Crystal; Space group; System; Theory; Remark; Result
PdGeS3; Cmc21, #36; 2D slab, 3 monolayers; GLLB-SC; doubtful: the cell may not be fully relaxed; calculated bandgap 1.4 eV
SrAg2Al2; I4/mmm; -; DFT (PBEsol); -; volume per atom 22 Å³/atom